Calculated properties

8H-SiC (P63mc), +1.8% shear strain between [11-20] and [1-100] / TM / calculated minimum direct band gap: 2.720 eV [lab value: unstrained SiC (cubic, F-43m): smallest direct gap 6.0 eV (300 K)]
BaLaNSe (Pca21) / GW (G0W0 from PBEsol) / calculated minimum direct band gap: 1.721 eV
monoclinic C2N2O6S2 (C2/c, monoclinic), at 1.5 GPa / r2SCAN+D3(BJ) / calculated minimum direct band gap: 4.154 eV
Na2Li2MgZnTe4 (Cm), +3.6% uniaxial strain along [010], other dimensions held / DFT-HSE06 / calculated minimum direct band gap: 1.876 eV / mh* (harmonic average over directions): 0.553 mₑ / total energy per atom referenced to zero strain: 5.548 meV per atom / σ_uniaxial (tensile > 0): 1.748 GPa
rhombohedral calcium nickel fluoride (CaNiF6) (R-3, rhombohedral) / HSE12s / calculated minimum direct band gap: 5.014 eV
tetragonal SiH8 (I-4m2, tetragonal) / DFT (LDA) / calculated minimum direct band gap: 6.046 eV
C5F2BrI2N (P21/c), on the lattice of C5H2BrI2N / HSE06+D3(BJ) / calculated minimum direct band gap: 3.706 eV
Cd2Hg4S5Se (P3m1) / r2SCANh / calculated minimum direct band gap: 0.652 eV